Calculated properties

## Bi<sub>3</sub>O<sub>4</sub>I (#123)
DFT-HSE06 results
theoretical energy gap: 2.2 eV

## Ta<sub>4</sub>Al<sub>2</sub>O<sub>13</sub> (#12)
DFT-PBE results
theoretical energy gap: 3.2 eV